Computed values

1. Lu2Fe17 (space group R-3m): MACE-MPA-0 (machine-learned potential) incompressibility 116 GPa
2. HfPt2S3Se3 (space group P3m1): rVV10 incompressibility 47 GPa
3. CsCl-type PdAl, at the lattice parameters of PdGa: PBEsol incompressibility 156 GPa
4. intermetallic Ba2RuPdZn (space group #44): MACE-MPA-0 (machine-learned potential) incompressibility 44 GPa
5. InGa3SbAs3 (space group #1): PET-OMat-S (machine-learned potential) incompressibility 52 GPa
6. Ta2Co2AlBi (space group I-42d): SevenNet-0 (machine-learned potential) incompressibility 146 GPa
7. NbMo (space group C2/m): r²SCAN incompressibility 221 GPa
8. copper tin antimonide Cu2SnSb (space group #187): PET-OMat-S (machine-learned potential) incompressibility 74 GPa